ωB97M-V/SMD//B3LYP-D4 with no outer waters gives the aqueous conversion of [Zr(C3H3O4)(OH)(H2O)5]²⁺ (dodecahedral, singlet, ligand bound by 2 carboxyl O, protonated at carboxyl O) to [Zr(C3H3O4)(OH)(H2O)4]²⁺ (pentagonal bipyramidal, singlet, ligand bound by 2 carboxyl O, protonated at carboxyl O) (balanced by liquid water; ligand, in any protonation state: malonate) (remark: not checked against measurements) a standard Gibbs energy change (ΔG°, 25 °C) of -4.4 kJ mol⁻¹.
r2SCAN+rVV10 predicts that the band of the scissor of GeH2 bonded to two Si (one mode per cell) at the reacting site before the step H* + H* → H2(g) (with both atoms from the first of two neighbouring top atoms that aren't dimerised (SiH-H and GeH-H); each site atom also has an outer H) on Si(001)-(2×1):H surface (simulation cell of 2.4 nm²) has a harmonic vibrational frequency of 844 cm-1 and a harmonic frequency with H replaced by D of 601 cm-1.
detailed balance with unit sticking on optB88-vdW//rev-vdW-DF2 gives CH3NHCHCH2 adsorbed on CoSi(100) exposing both Co and Si atoms (remark: the same calculation in rev-vdW-DF2 missed its lab check on binding energies) a log10 k_des (s⁻¹) at 200 °C of 0.6, a log10 k_des (s⁻¹) at 300 °C of 3.7 and a log10 k_des (s⁻¹) at 400 °C of 5.9.
scalar-relativistic ωB97M-V gives a neutral F atom interacting with a neutral Kr atom in vacuum (state: lowest found, energy reference: free atoms) (remark: not checked against measurements) an E_int at R = 1.6 Å of 3.307 eV, an E_int at R = 1.8 Å of 1.197 eV, an E_int at R = 2 Å of 0.333 eV, an E_int at R = 2.2 Å of 0.029 eV and an E_int at R = 2.4 Å of -0.055 eV.
HSE06 + Boltzmann transport with a constant relaxation time predicts that tetragonal CaP2Rh2 in I4/mmm (r2SCAN-optimized geometry) (remark: the same calculation in r2SCAN missed its lab check on Hall coefficients for a constant mean free path; so anisotropic that a polycrystal's value can lie far from the mean) has a normal Hall coefficient at 295 K (low field along a, negative for n-type conduction) of -3.77 ×10⁻¹⁰ m³/C, a low-field ordinary Hall coeff. (295 K, B ∥ c, n-type negative) of 1.29 ×10⁻¹⁰ m³/C and an ordinary Hall effect (OHE) coefficient averaged over orientations at 295 K (weak field, negative for electrons) of -2.08 ×10⁻¹⁰ m³/C.
scalar-relativistic CCSD(T) gives a neutral H atom interacting with a neutral F atom in vacuum (state: lowest found, energy reference: free atoms) (remark: not checked against measurements) an E_int at R = 0.05 Å of 1930.5 eV, an E_int at R = 0.07 Å of 1246.2 eV, an E_int at R = 0.1 Å of 759.7 eV, an E_int at R = 0.125 Å of 544.6 eV, an E_int at R = 0.15 Å of 406.5 eV and an E_int at R = 0.2 Å of 241.8 eV.
optB88-vdW//rev-vdW-DF2 gives Al(N(CH3)2) adsorbed on Al-terminated RuAl(100) (remark: the same calculation in rev-vdW-DF2 missed its lab check) a formation energy referenced to solid Al and gas-phase CH4, NH3 and H2 of 1.00 eV.
B2GP-PLYP-D3(BJ)//ωB97X-D3(BJ) predicts that Br⁻ production by DEA to gas-phase SiBrI with SiI as the neutral fragment (remark: not checked against measurements) has a thermochemical threshold at 0 K of 0.34 eV.
rev-vdW-DF2//r2SCAN+rVV10 predicts that the reaction Al* + F* + Hacac(g) → Al(acac)* + HF(g) at a top Al atom (originally bonded to 4 F and 2 O) on non-crystalline AlOF (with surface reconstruction, 1.39 nm² surface cell) (remark: not checked against measurements; one site of one small amorphous model) has a ligand uptake energy (negative = exothermic) of -0.87 eV.
optB88-vdW//rev-vdW-DF2 predicts that the reaction chain-C6* → 2 CCC* on Si-terminated C54-TiSi2(111) (chain-C6: a chain of bare carbon atoms) (remark: not checked against measurements; the surface itself rearranges) has an energy change of the surface reaction, each species adsorbed on its own of 0.00 eV.
GGA-PBEsol gives layered hexagonal AlN alloyed with Lu (16.7% of the cation sublattice), flat layers imposed (wz (0001) in-plane lattice, ε∥ = -1%, 1 SQS, Al40Lu8N48) (remark: not checked against measurements) a relative energy (wurtzite film = 0) of 413.8 meV per formula unit.
harmonic transition-state theory on optB88-vdW//rev-vdW-DF2 predicts that dissociation of adsorbed CH3CHCH into CH3CCH* and H* on Si-terminated Mo3Si(110) (remark: the same calculation in rev-vdW-DF2 missed its lab check on barriers) has a log10 of the forward rate constant in s⁻¹ at 200 °C of 5.7, a log10 of the forward rate constant in s⁻¹ at 300 °C of 7.0, a log10 of the forward rate constant in s⁻¹ at 400 °C of 7.9 and a log10 of the site-normalized backward rate constant in s⁻¹ at unit coverages, 300 °C of 9.6.
rev-vdW-DF2 gives the bimolecular surface step on Al/Co-terminated CoAl(110) that takes Co(tmeda)Cl2* + Al(CH3)2* to Co(tmeda)Cl* + Al(CH3)2Cl* (tmeda: tetramethylethylenediamine) (remark: this method missed its lab check; only an estimate, as no saddle converged) a ΔE‡ from the separately adsorbed reactants of 0.11 eV.
r²SCAN gives an additional H atom in a-Ti35Al15N50 (most stable site in one supercell, with Ti atoms at 1.86, 1.89, 1.89 and 1.94 Å) (remark: a learned potential made the glass) a lowest of the three local vibrational mode (LVM) frequencies of H in the frozen host of 1182 cm-1, a H vibrational frequency (host atoms fixed, middle of three modes) of 1218 cm-1 and a highest of the three local vibrational mode (LVM) frequencies of H in the frozen host of 1462 cm-1.
r2SCAN+rVV10 gives initially clean Al(111) after adsorption of 4.8 Cl atoms per nm² (cell area 0.83 nm²) (remark: a rebuilt layer, which a real surface needn't reach) a pre-modification mean Bader charge of surface Al that becomes bonded to 1 added Cl of 0.01 e, a Q_Bader (mean, after modification) of surface Al bonded to 1 added Cl of 0.31 e, an initial mean bond distance to back-bonded Al neighbors, intact bonds, for surface Al that takes up 1 added Cl of 2.835 Å and a mean interatomic distance along intact Al–Al back bonds in the modified surface, for surface Al binding 1 added Cl of 2.862 Å.
scalar-relativistic CCSD(T) gives a neutral O atom interacting with a neutral Pt atom in vacuum (state: lowest found, energy reference: free atoms) (remark: not checked against measurements) an E_int at R = 0.2 Å of 9726.4 eV, an E_int at R = 0.25 Å of 6005.3 eV, an E_int at R = 0.3 Å of 3890.1 eV, an E_int at R = 0.35 Å of 2597.5 eV, an E_int at R = 0.4 Å of 1800.1 eV and an E_int at R = 0.45 Å of 1287.0 eV.
r2SCAN-D4/SMD//B3LYP-D4 with 12 explicit outer waters gives the formation of [Bi(NH3)2(H2O)6]³⁺ from [Bi(NH3)(H2O)7]³⁺ and NH3 in water with loss of H2O (remark: the same calculation in ωB97M-V/SMD missed its lab check; the method's mean absolute error on like measurements is 1.9 log units) a log10 K_assoc at T = 25 °C of 1.6.
ωB97M-V//ωB97X-D3(BJ) predicts that the gas-phase ion-pair formation e⁻ + RuF(CO)3 → RuF(CO)2⁻ + CO⁺ + e⁻ (remark: not checked against measurements; unsure, as CCSD(T) disagrees) has a thermochemical threshold at 0 K of 12.89 eV.
PBE0-D3(BJ)//ωB97X-D3(BJ) predicts that gaseous RhO(OH) (name: hydroxooxorhodium) (remark: not checked against measurements) has an IE_v of 9.48 eV, an adiabatic ionisation energy of 9.36 eV, a vertical electron affinity of 1.86 eV, an electron affinity E(optimized neutral) − E(optimized anion) of 2.22 eV and an E(neutral) − E(anion) at the anion's equilibrium geometry of 2.61 eV.
r2SCAN+rVV10 predicts that Sc-alloyed layered hexagonal AlN (buckling fixed at zero) with an overall Sc cation fraction of 41.7% and doped and undoped layers alternating along the c axis (Al28Sc20N48 cell at its equilibrium lattice parameters) (remark: not checked against measurements) has a relative energy with respect to the wurtzite phase of 78.5 meV per formula unit.
r2SCAN ΔSCF predicts that the hydrogen–nitrogen complex (H_{i}–N_{C}) in 4H-CSi (4H polytype, charge 0, on the C site with 4 Si at 1.89 Å, atom: C with 4 Si at 1.89 to 1.90 Å, 3.1 Å from the defect) (remark: such values missed their lab check) has a C 1s core-level shift relative to the same site in the perfect crystal of 0.17 eV, a C 1s BE shift referenced to the mean over C sites in the pristine host of 0.15 eV, a C 1s BE shift due to initial-state effects, relative to the same lattice site in the pristine bulk of 0.18 eV and a final-state term of the C 1s CLS (referenced to the equivalent site in the defect-free bulk) of -0.01 eV.
PBEsol (partly with r2SCAN force constants) + T-matrix and Boltzmann transport predicts that carbon at the gallium position (CGa) in α-Ga2O3 (defect charge +1, C in a relaxed off-site position, scattering by free carriers excluded, 1e20 defects per cm³) (remark: the same calculation in r2SCAN missed its lab check on dopants that give free carriers) has an average inverse relaxation time for phonon-defect scattering at 1.5 THz (mass term only) of 0.17 ns⁻¹, an average inverse relaxation time for phonon-defect scattering at 2 THz (mass term only) of 0.54 ns⁻¹, an average inverse relaxation time for phonon-defect scattering at 3 THz (mass term only) of 2.8 ns⁻¹, an average inverse relaxation time for phonon-defect scattering at 4 THz (mass term only) of 13 ns⁻¹, an average inverse relaxation time for phonon-defect scattering at 6 THz (mass term only) of 47 ns⁻¹ and an average inverse relaxation time for phonon-defect scattering at 8 THz (mass term only) of 50 ns⁻¹.
r2SCAN-D4/SMD//B3LYP-D4 with no outer waters predicts that the aqueous equilibrium [TaF6]⁻ + F⁻ ⇌ [TaF7]²⁻ (remark: the same calculation in ωB97M-V/SMD missed its lab check; the method's mean absolute error on like measurements is 8.8 log units) has a log10 K_assoc at T = 25 °C of 9.6.
r²SCAN gives B on Ge's site in diamond-cubic Ge in Fd-3m (charge -1) a diagonal element of the isotropic on-site force-constant matrix of B of 11.1 eV/Å².